crystal  symmetry  theory  volume [Å³/atom]
Sc4RuCu  P4/mmm  DFT-PBEsol  19.3
CrRhTi₂  P4/mmm, tetragonal  vdW-DF3-opt2  14.0
As₂F₂OSr₂Ti₂  I4/mmm, tetragonal  DFT-r2SCAN  17.7
Cu₃Ga₆La₂  P6̄2m, hexagonal  DFT-PBEsol  18.5
TeP2O6F2  P-3  SevenNet-0+D3(BJ) (machine-learned potential)  14.7
PdPt5B4  C2  DFT-r2SCAN  12.3
MgYPdAg  F-43m  r²SCAN+D3(BJ)  19.6
Ba₄GaO  Pmn2₁, orthorhombic  DFT-r2SCAN  40.6
Li₃O₃PS  Cm, monoclinic  DFT-PBEsol  11.8
ordered Ga₀.₇₅Al₀.₂₅As₀.₈₇₅Sb₀.₁₂₅  Cm, monoclinic  GFN1-xTB (tight binding)  24.0
Cs2Br2ClF3  P3m1  DFT-PBEsol  34.2
Zn2Cd2STe3  Cmm2  PET-OMat-S (machine-learned potential)  30.2
Sr4In3AuN4  I4mm  DFT-r2SCAN  20.1
Al₄As₆GaIn  Cm, monoclinic  DFT-HSE06  23.7
TiCu4  I4/m  DFT-PBEsol  12.2
AsPd₈Zn₂  Immm, orthorhombic  PET-OMat-S (machine-learned potential)  15.6